Simulation summary

crystal; space group; system; functional; remark; result
tantalum niobium cobalt silicide (Ta3NbCo2Si4); C2, #5; -; r²SCAN; -; "density 10.37 g/cm³; mean distance to the nearest neighbour 2.395 Å; lattice constant a 6.154 Å; lattice constant b 7.733 Å; lattice constant c 6.155 Å; β of the conventional cell 108.7 °"
NaAuGe; Imm2; neutral Ge vacancy, 24-atom cell; HSE12; -; density of states within about 0.4 eV of the Fermi level 0.237 states/eV per atom
MoRu2Si; P4/mmm; (110) surface, 4.0 Å film; r²SCAN; -; work function 4.70 eV
intermetallic BaPdNiGa; R3m, #160; -; HSE06; -; calculated band gap 0.00 eV
intermetallic GdRu4Sn6; I-42m, #121; (100) facet, 10.2-Å-thick slab; HISS; doubtful: it includes the strain energy of another functional's geometry; surface energy 1.65 J/m2
CdRh2O4; Fd-3m; neutral Rh-on-Cd antisite, 28-atom cell; LDA; -; "net spin moment of the cell 2.983 μB; largest spin moment on one atom 1.633 μB"
intermetallic Sr4Cu3AgZn2; Cm, #8; -; MACE-MPA-0 (machine-learned potential); -; volume 25.9 Å³/atom
nickel aluminum sulfide (NiAlS2); I-42d, #122; neutral V_S, supercell of 32 atoms; r²SCAN; -; "mean outward shift of the defect site's first shell of neighbours -0.687 Å; largest shift of a host atom 0.928 Å"
ZrTa3Al2C2; P3m1; (11-20) surface, 7.8 Å film; r2SCAN+SOC; -; work function 3.48 eV
intermetallic Ni5Cu; P4/mmm, #123; (110) facet, 6.9-Å-thick slab; r²SCAN; -; surface energy 2.44 J/m2
Y3BiO7; P-1; Ge substituting for Bi (site 2 of 2), 1 in 4; HSE06; -; "calculated widest gap near the Fermi level 2.355 eV; calculated gap between filled and empty levels 0.547 eV; net spin moment of the cell 1 μB; largest spin moment on one atom 0.281 μB"
hafnium zirconium titanium selenide (HfZr2TiSe8); P3m1, #156; Te_Se (site 7 of 8), 1 in every 32 substituted; rVV10; -; density of states within about 0.4 eV of the Fermi level 0.248 states/eV per atom